Simulation summary

At the PBEsol ΔSCF on r²SCAN+rVV10 geometries level, a Cl atom (in ClIn; bonded to In, and to Ru of the surface) of reacted InCl3 (split into ClIn (on Ru) and 2 × Cl (on Al and Ru)) on bare RuAl(110) surface (adsorbed at an areal density of 1.00/nm²) (remark: its lab check passed, but had no case like this; other products may be lower) shows a core-level Cl 2p3/2 binding energy (from the Fermi level, calibrated to one measured line) of 198.25 eV. At the RPBE on rescaled PBEsol geometries level, a free-standing 3.02 nm thick (111) film of CoAl (Pm-3m) (37 atomic layers, both faces Al-terminated, 300 K, current along [1-21]) (remark: not checked against measurements) shows a ballistic conductance per width of 15.8 G₀/nm, a ballistic conductance per cross-sectional area of 0.399 ×10¹⁵ S/m², a ratio to the bulk's ballistic conductance per area of 0.929 and a ratio to the bulk's conductivity (at the same constant relaxation time) of 0.703. At the r2SCAN meta-GGA level, Hf on Si's site in α-quartz SiO2 (P3221) (charge 0) (remark: such values missed their lab check) shows an initial-state O 1s binding-energy shift from the perfect crystal (one atom 3.9 Å from the defect's centre) of -0.01 eV. At the r2SCAN meta-GGA level, a free-standing wire, 0.64 nm across and running along [0001], of Os (#194) (10 atoms per period) shows a share of the bulk's bonds lost in the ideal cut (bonds of up to 3.21 Å) of 40 % and a share of undercoordinated atoms in the ideal cut of 100 %.